elementary step CHCCHCHCHO* + * → CHCCHCHCO* + H* on Mo(110) / harmonic transition-state theory on optB88-vdW//rev-vdW-DF2 (remark: the same calculation in rev-vdW-DF2 missed its lab check on barriers) / lg(k_fwd/s⁻¹) at 200 °C: 11.1 / lg(k_fwd/s⁻¹) at 300 °C: 11.5 / lg(k_fwd/s⁻¹) at 400 °C: 11.8 / log₁₀(k_−1/s⁻¹), reverse step, per site with θ = 1 for each reacting adsorbate, T = 300 °C: 5.1 / base-10 logarithm of the reactive sticking coefficient at 300 °C: 0.0
elementary step CHCHCHCHC(C)O* + * → CCHCHCHC(C)O* + H* on Ir(211) / harmonic transition-state theory on optB88-vdW//rev-vdW-DF2 (remark: the same calculation in rev-vdW-DF2 missed its lab check on barriers) / lg(k_fwd/s⁻¹) at 200 °C: 4.6 / lg(k_fwd/s⁻¹) at 300 °C: 6.0 / lg(k_fwd/s⁻¹) at 400 °C: 7.0 / log₁₀(k_−1/s⁻¹), reverse step, per site with θ = 1 for each reacting adsorbate, T = 300 °C: 4.5